In2 Sr4 Zn1 (R-3m, No. 166); r²SCAN; mean Bader charge (Sr): 1.25 e; mean Bader charge (Zn): -0.99 e; mean Bader charge (In): -2.00 e
Pd6 Pt2 Zr1 (C2/m, No. 12); r²SCAN; mean Bader charge (Zr): 1.88 e; mean Bader charge (Pd): -0.13 e; mean Bader charge (Pt): -0.55 e
F6 Fe1 Sn2 (P-1, No. 2); r²SCAN+U+rVV10; mean Bader charge (Fe): 1.58 e; mean Bader charge (Sn): 1.64 e; mean Bader charge (F): -0.81 e
Ni1 Np1 S3 Tl1 (P2_1/m, No. 11); r²SCAN; mean Bader charge (Tl): 0.67 e; mean Bader charge (Ni): 0.55 e; mean Bader charge (Np): 1.94 e; mean Bader charge (S): -1.05 e
Al6 Cu1 Rh5 (Immm, No. 71); r²SCAN; mean Bader charge (Rh): -2.25 e; mean Bader charge (Cu): -0.88 e; mean Bader charge (Al): 2.02 e
Fe2Co (C2/m); r²SCAN; mean Bader charge (Fe): 0.10 e; mean Bader charge (Co): -0.20 e
C1 P1 Th2 (R-3m, No. 166); r²SCAN; mean Bader charge (Th): 1.96 e; mean Bader charge (C): -2.15 e; mean Bader charge (P): -1.77 e
Zr4Ru2N (Fd-3m); r²SCAN; mean Bader charge (Zr): 1.47 e; mean Bader charge (Ru): -1.99 e; mean Bader charge (N): -1.89 e
Bi1 Sn1 (I-4m2, No. 119); r²SCAN+rVV10; mean Bader charge (Sn): 0.10 e; mean Bader charge (Bi): -0.10 e
Ba1 Li2 Nb2 O7 (C2/m, No. 12); r²SCAN; mean Bader charge (Li): 0.91 e; mean Bader charge (Ba): 1.58 e; mean Bader charge (Nb): 2.85 e; mean Bader charge (O): -1.30 e
Ni4 Pd1 Se8 (C2/m, No. 12); r²SCAN; mean Bader charge (Ni): 0.50 e; mean Bader charge (Pd): 0.22 e; mean Bader charge (Se): -0.28 e
Ag1 Ba4 Rh2 Zn1 (P-6m2, No. 187); r²SCAN+rVV10; mean Bader charge (Ba): 0.83 e; mean Bader charge (Rh): -1.20 e; mean Bader charge (Ag): -0.62 e; mean Bader charge (Zn): -0.28 e
Na2PdH2 (I4/mmm); r²SCAN; mean Bader charge (Na): 0.82 e; mean Bader charge (Pd): -0.57 e; mean Bader charge (H): -0.53 e
Br4 I1 N1 Sc4 (C2/m, No. 12); r²SCAN+rVV10; mean Bader charge (Sc): 1.51 e; mean Bader charge (N): -2.21 e; mean Bader charge (I): -0.75 e; mean Bader charge (Br): -0.77 e
As1 In3 Se3 (Pmn2_1, No. 31); r²SCAN+rVV10; mean Bader charge (In): 1.02 e; mean Bader charge (As): -0.84 e; mean Bader charge (Se): -0.74 e
O9 Sr1 V3 (C222_1, No. 20); r²SCAN; mean Bader charge (Sr): 1.72 e; mean Bader charge (V): 2.27 e; mean Bader charge (O): -0.95 e
Cu1 Rh1 Sn4 (I4/mcm, No. 140); r²SCAN; mean Bader charge (Rh): -0.87 e; mean Bader charge (Cu): -0.02 e; mean Bader charge (Sn): 0.22 e
Sc2IrPt (Fm-3m); r²SCAN; mean Bader charge (Sc): 1.66 e; mean Bader charge (Ir): -1.72 e; mean Bader charge (Pt): -1.60 e
CuSc5Te8 (F-43m); r²SCAN+rVV10; mean Bader charge (Cu): 0.30 e; mean Bader charge (Sc): 1.69 e; mean Bader charge (Te): -1.10 e
CaNp4O12 (C2/m); r²SCAN+U; mean Bader charge (Ca): 1.63 e; mean Bader charge (Np): 2.83 e; mean Bader charge (O): -1.08 e
Mg1 Se2 Zn1 (I-42d, No. 122); r²SCAN+rVV10; mean Bader charge (Mg): 1.65 e; mean Bader charge (Zn): 0.84 e; mean Bader charge (Se): -1.24 e
Fe3 Ge2 Mn3 (P-6m2, No. 187); r²SCAN; mean Bader charge (Mn): 0.35 e; mean Bader charge (Fe): 0.09 e; mean Bader charge (Ge): -0.67 e
Cu1 Pd2 (P6_3/mmc, No. 194); r²SCAN; mean Bader charge (Pd): -0.14 e; mean Bader charge (Cu): 0.28 e
Co2 Ni13 (P-1, No. 2); r²SCAN; mean Bader charge (Co): 0.19 e; mean Bader charge (Ni): -0.03 e